{"formula": "Al3 As1 P1 Sb1", "sg": "C222", "case": "-3% uniaxial strain parallel to [010]", "xc": "evGW0@r2SCAN", "computed energy band gap [eV]": 1.60}
{"formula": "Al1 B1 P2", "sg": "P3m1", "case": "under an applied pressure of 2.5 GPa", "xc": "HSE06 hybrid DFT", "computed energy band gap [eV]": 1.17}
{"formula": "intermetallic Nb6Pt3CuNi2", "sg": "C2/m", "xc": "r2SCAN+SOC", "computed energy band gap [eV]": 0.00}
{"formula": "LaNiPtGa", "sg": "R3m", "xc": "r2SCAN meta-GGA", "computed energy band gap [eV]": 0.00}
{"formula": "cuprite (copper(I) oxide)", "case": "-1.5% uniaxial strain parallel to [110]", "xc": "MS0", "computed energy band gap [eV]": 0.73, "experiment": "unstrained Cu2O (cuprite, Pn-3m): band gap 2.1 eV"}
{"formula": "TaAu", "sg": "P4/nmm", "xc": "BLYP", "remark": "doubtful: it relaxed to a cell whose proportions differ from the given one's by over 8%", "computed energy band gap [eV]": 0.00}
{"formula": "intermetallic HfTi5Mo2Ga4", "sg": "C2/m", "case": "(001) in-plane biaxial strain of +1.6%", "xc": "OFR2", "computed energy band gap [eV]": 0.00}
{"formula": "intermetallic V4InGa", "sg": "C2/m", "xc": "HSE12s+SOC", "computed energy band gap [eV]": 0.00}
{"formula": "aluminum silicide AlSi", "sg": "P21/m", "xc": "HSE06 hybrid DFT", "computed energy band gap [eV]": 0.00}
{"formula": "intermetallic HfAuAl", "sg": "P63/mmc", "xc": "AM05", "computed energy band gap [eV]": 0.00}
{"formula": "tin silicide SnSi3", "sg": "R-3m", "xc": "HSE06 hybrid DFT", "computed energy band gap [eV]": 0.70}
{"formula": "hafnium titanate", "sg": "P2/c", "case": "fixed HfZrO4 cell", "xc": "HLE16", "computed energy band gap [eV]": 2.38, "experiment": "HfTiO4 (orthorhombic, Pbcn): optical gap 3.42 eV (film, annealed, indirect allowed transition, XPS Hf:Ti 0.38:0.62, optical absorption)"}